Computed values

pristine Ru(0001), reaction SiMe3Cl → SiMe3* + Cl* (SiMe3Cl = chlorotrimethylsilane), simulation cell cross-section 1.01 nm²
functional: r²SCAN+rVV10
QTAIM charge of the reacting Ru atom at the transition state: -0.04 e
QTAIM charge of the reacting Si atom at the transition state: 2.68 e
QTAIM charge of the reacting Cl atom at the transition state: -0.63 e